First-principles data

compound, system, method, remark, ω_harm [cm-1]
OH-terminated amorphous SiO2 (4.1 OH nm⁻²), "band of the O-H stretch of OH bonded to Hf (the higher in wavenumber of 2 such; one mode per cell) at the reacting site after the step O-H* + O-Hf(OH)3* → (O)2Hf(OH)2* + H2O (earlier: HfCl4 binds at O-H and loses Cl as HCl, then H2O replaces the grafted group's Cl with OH, releasing HCl (three times)), 1.5 nm² surface cell", rev-vdW-DF2, "such values missed their lab check in r2SCAN+rVV10; one small patch, and a learned potential made the glass; the product may have lower forms", 3804